DFT results

alpha-quartz silicon dioxide (P3_221, No. 154), boron-for-silicon substitution next to a phosphorus-for-silicon substitution (B_Si–P_Si), charge +1, spin 1/2, about C1 symmetry, nucleus: O with 1 B at 1.46 Å and 1 Si at 1.67 Å, 2.17 Å from the atom with the most spin
functional: r²SCAN on HSE06 geometries
remark: in a test radical the isotropic part was over 25% off the all-electron value
Fermi contact hyperfine coupling a_iso of ¹⁷O: -64.4 MHz
¹⁷O dipolar hyperfine coupling T (A∥ = a_iso + 2T): -65.6 MHz

indium gallium zinc oxide (P2/m, No. 10), tungsten-for-indium substitution next to a zinc monovacancy (W_In–V_Zn), Ga and Zn ordered in rows, charge +2, spin 1/2, on the In site with 6 O at a mean 2.19 Å, about C1 symmetry, nucleus: O with 1 Zn at 1.99 Å and 3 In at 2.16 to 2.18 Å, 2.92 Å from the atom with the most spin
functional: r²SCAN on HSE06 geometries
remark: not fully relaxed; in a test radical the isotropic part was over 25% off the all-electron value
Fermi contact hyperfine coupling a_iso of ¹⁷O: -4.40 MHz
¹⁷O dipolar hyperfine coupling T (A∥ = a_iso + 2T): -5.27 MHz

monoclinic HfO2 (P21/c), Ru on Hf's site, charge +2, spin 1, about C1 symmetry, nucleus: O with 1 Ru at 1.85 Å and 2 Hf at 2.25 to 2.26 Å, 1.85 Å from the atom with the most spin
functional: DD-PBE0 on HSE06 geometries
Fermi contact hyperfine coupling a_iso of ¹⁷O: -9.81 MHz
¹⁷O dipolar hyperfine coupling T (A∥ = a_iso + 2T): -11.7 MHz
electric quadrupole interaction constant eQV_zz/h of O-17: -5.67 MHz
Voronoi atomic spin population ρ: 0.192 electrons

α-aluminium oxide (R-3c, No. 167), indium-for-aluminum substitution (In_Al), charge -1, spin 1/2, about C3 symmetry, nucleus: O with 4 Al at 1.86 to 1.99 Å, 3.12 Å from the atom with the most spin, mean of 3 alike
functional: DD-PBE0 on HSE06 geometries
remark: this charge is never the stable one
Fermi contact hyperfine coupling a_iso of ¹⁷O: -28.2 MHz
¹⁷O dipolar hyperfine coupling T (A∥ = a_iso + 2T): -2.02 MHz
electric quadrupole interaction constant eQV_zz/h of O-17: 2.27 MHz
Voronoi atomic spin population ρ: 0.029 electrons

tetragonal strontium titanium oxide, aluminum-for-titanium substitution (Al_Ti), charge 0, spin 1/2, about C1 symmetry, nucleus: O with 2 Ti at 1.95 to 2.01 Å and 2 Sr at 2.64 to 2.65 Å, 2.72 Å from the atom with the most spin
functional: PBEsol on HSE06 geometries
remark: this charge is never the stable one; some of the distortion may be the host's own
Fermi contact hyperfine coupling a_iso of ¹⁷O: -4.71 MHz
¹⁷O dipolar hyperfine coupling T (A∥ = a_iso + 2T): -12.7 MHz
electric quadrupole interaction constant eQV_zz/h of O-17: -1.23 MHz
Voronoi atomic spin population ρ: 0.082 electrons

anatase titania, aluminum-for-titanium substitution next to an oxygen monovacancy (Al_Ti–V_O), charge +2, spin 1/2, about C1 symmetry, nucleus: O with 3 Ti at 1.93 to 2.00 Å, 2.71 Å from the atom with the most spin
functional: PBEsol on HSE06 geometries
remark: the defect's images may have set the spin's place
Fermi contact hyperfine coupling a_iso of ¹⁷O: -6.45 MHz
¹⁷O dipolar hyperfine coupling T (A∥ = a_iso + 2T): -9.94 MHz
electric quadrupole interaction constant eQV_zz/h of O-17: -1.05 MHz
Voronoi atomic spin population ρ: 0.063 electrons

monoclinic zirconium oxide (P2_1/c, No. 14), silicon-for-zirconium substitution (Si_Zr), charge +1, spin 1/2, about C1 symmetry, nucleus: O with 3 Zr at 2.08 to 2.17 Å, 2.71 Å from the atom with the most spin
functional: PBEsol on HSE06 geometries
Fermi contact hyperfine coupling a_iso of ¹⁷O: -4.42 MHz
¹⁷O dipolar hyperfine coupling T (A∥ = a_iso + 2T): -7.44 MHz
electric quadrupole interaction constant eQV_zz/h of O-17: 0.94 MHz
Voronoi atomic spin population ρ: 0.047 electrons

hafnium zirconate (Pc, No. 7), aluminum-for-zirconium substitution (Al_Zr), polar orthorhombic phase, Hf and Zr in alternate (001) planes, charge +1, spin 1, about C1 symmetry, nucleus: O with 1 Al at 2.03 Å and 2 Hf at 2.17 to 2.32 Å, with the most spin, mean of 2 alike
functional: PBEsol on HSE06 geometries
remark: a lower, rearranged state exists
Fermi contact hyperfine coupling a_iso of ¹⁷O: -12.5 MHz
¹⁷O dipolar hyperfine coupling T (A∥ = a_iso + 2T): -43.4 MHz
electric quadrupole interaction constant eQV_zz/h of O-17: -8.44 MHz
Voronoi atomic spin population ρ: 0.599 electrons

HfSiO4 (I41/amd), interstitial H next to interstitial H, charge -1, spin 1/2, about C2 symmetry, nucleus: O with 1 Si at 1.63 Å and 2 Hf at 2.16 to 2.22 Å, 2.4 Å from the atom with the most spin, mean of 2 alike
functional: PBEsol on HSE06 geometries
remark: this charge is never the stable one
Fermi contact hyperfine coupling a_iso of ¹⁷O: -24.2 MHz
¹⁷O dipolar hyperfine coupling T (A∥ = a_iso + 2T): -3.61 MHz
electric quadrupole interaction constant eQV_zz/h of O-17: -2.64 MHz
Voronoi atomic spin population ρ: 0.025 electrons

rutile germanium oxide (P4_2/mnm, No. 136), germanium–oxygen divacancy (V_Ge–V_O), charge -1, spin 1/2, about Cs symmetry, nucleus: O with 3 Ge at 1.87 to 1.92 Å, 2.65 Å from the atom with the most spin, mean of 2 alike
functional: DFT-HSE06
Fermi contact hyperfine coupling a_iso of ¹⁷O: -3.94 MHz
¹⁷O dipolar hyperfine coupling T (A∥ = a_iso + 2T): -3.68 MHz
electric quadrupole interaction constant eQV_zz/h of O-17: 7.65 MHz
EFG asymmetry parameter η: 0.13
Voronoi atomic spin population ρ: 0.018 electrons
s-orbital spin population in the atom's PAW sphere: 0.001 electrons

β-gallia (C2/m, No. 12), copper-for-gallium substitution (Cu_Ga), charge +1, spin 3/2, on the Ga site with 6 O at a mean 2.00 Å, about Cs symmetry, nucleus: O with 2 Ga at 1.93 Å and 1 Cu at 2.03 Å, 2.03 Å from the atom with the most spin
functional: DD-PBE0 on HSE06 geometries
Fermi contact hyperfine coupling a_iso of ¹⁷O: -41.9 MHz
¹⁷O dipolar hyperfine coupling T (A∥ = a_iso + 2T): -30.3 MHz
electric quadrupole interaction constant eQV_zz/h of O-17: -6.62 MHz
Voronoi atomic spin population ρ: 0.670 electrons

magnesia, interstitial hydrogen (H_i), charge 0, spin 1/2, about Td symmetry, nucleus: O with 1 H at 1.93 Å and 6 Mg at 2.06 to 2.19 Å, 1.93 Å from the atom with the most spin, mean of 4 alike
functional: r²SCAN on HSE06 geometries
remark: this charge is never the stable one; in a test radical the isotropic part was over 25% off the all-electron value
Fermi contact hyperfine coupling a_iso of ¹⁷O: -90.1 MHz
¹⁷O dipolar hyperfine coupling T (A∥ = a_iso + 2T): -19.4 MHz

zinc(II) oxide, nickel-for-zinc substitution (Ni_Zn), charge +1, spin 3/2, about C3v symmetry, nucleus: O with 4 Zn at 1.95 to 1.98 Å, 4.96 Å from the atom with the most spin, mean of 6 alike
functional: DFT-HSE06
Fermi contact hyperfine coupling a_iso of ¹⁷O: -0.44 MHz
¹⁷O dipolar hyperfine coupling T (A∥ = a_iso + 2T): -0.35 MHz
electric quadrupole interaction constant eQV_zz/h of O-17: -0.44 MHz
EFG asymmetry parameter η: 0.33
Voronoi atomic spin population ρ: 0.004 electrons
integrated p spin density inside the atomic PAW sphere: 0.004 electrons